Simulation summary

[r²SCAN] amorphous InGaZnO4 with a low mass density of 5.24 g cm⁻³, O vacancy holding two H (charge 0) (remark: not checked against measurements; a learned potential made the glass; with the core hole its sign may differ; some sites include a lasting rearrangement of the glass): ΔBE(O 1s) (initial state, with defect minus without for the same atoms, mean over O at r ≤ 4 Å from the defect, 9-site average) = 0.03 eV, initial-state O 1s binding energy shift (averaged over O atoms within 4 Å of the defect, relative to the same atoms in the defect-free structure, minimum of 9 sites) = -0.20 eV, initial-state O 1s ⟨E_B(with defect) − E_B(without defect)⟩ over the same O atoms within 4 Å of the defect (maximum of 9 sites) = 0.17 eV, 1σ spread over 9 sites of the initial-state O 1s core-level shift, site-averaged over O atoms within 4 Å of the defect, relative to those atoms without the defect = 0.10 eV
[r2SCAN on r2SCAN+rVV10 geometries] hydroxylated hexagonal La2O3(0001) (10.0 OH/nm²), C atom (bonded to H and 2 C; one of 3 alike) of intact adsorbed pyridine, surface concentration Γ = 0.83 nm⁻² (remark: one of several forms of this termination; the surface is metastable, as it has a lower form; a little less sure, as it converged slowly): final-state partial charge on C from Bader analysis, including the charge of the core hole = -1.22 e, Bader electrons gained by the adsorbate upon core-hole creation (overestimates the charge transfer) = 0.13